Computed values

amorphous InGaZnO4 (cooled at 270 K/ps), O atom (bonded to 2 Ga and 2 Zn; 2.94 Å from the defect) at interstitial H (charge -1; as a hydroxyl; nearest metals Ga at 2.3 Å, Ga at 2.3 Å, Zn at 2.4 Å, Zn at 2.5 Å and In at 3.2 Å) by DFT-r2SCAN (remark: such values missed their lab check; a learned potential made the glass; metals trap two of the electrons, and in HSE06 such forms are almost never as stable as charge +1; includes a lasting rearrangement of the glass) → C_Q (e²qQ/h) of ¹⁷O -3.50 MHz, quadrupolar asymmetry 0.85